Within PBEsol, MgPt6Zn (Fm-3m) (-2.4% isotropic strain within the (111) plane) is found to have a computed band gap of 0.00 eV.
Within HSE03, Mg5P4Sr (P-3m1) is found to have a computed band gap of 1.70 eV.
Ag3Al5 (Pmmm) (using the Ag3Sn5 cell parameters) was studied in PBEsol, where its computed band gap equals 0.00 eV.
Within HSE06+D3(BJ), LuInS3 (Cmc21) is found to have a computed band gap of 2.95 eV.
Within HSE06+D3(BJ), C6H11F6N2P (P21/c) (2 GPa) is found to have a computed band gap of 6.13 eV.
Within r²SCAN, La2MgSe6Si (R-3) is found to have a computed band gap of 0.88 eV.
Within HSE06, Ag2CdS2Se2Si (C2) (-1.6% isotropic strain within the (001) plane) is found to have a computed band gap of 1.78 eV.
Within rMS-RPBEl, Cl5Cs2Ni (P4/mmm) is found to have a computed band gap of 0.93 eV.
Within PBEsol, Lu4S2SiSn (I-4m2) (using the Y4SnSiS2 cell parameters) is found to have a computed band gap of 0.00 eV.
Within HSE06, Mg4Te5Zn (R-3m) is found to have a computed band gap of 0.34 eV.
As2S7 (P-1) was studied in PBE0, where its computed band gap equals 2.71 eV.
Cr4Al11 (P-1) (at 8 GPa) was studied in r²SCAN, where its computed band gap equals 0.00 eV.